HSE06 gives Ni substituting for Si (site 2 of 3) in Mg9Si5 (P63/m) (1 in 10) a DOS within ~0.4 eV of EF of 0.179 states/eV per atom. HSE06 predicts that the point defect Rh(P) (site 1 of 5) in monoclinic BeP2 (C2/c) (on 1 of 16 sublattice sites) has a calculated largest gap near EF of 1.403 eV and a calculated E_LUMO − E_HOMO of 1.403 eV.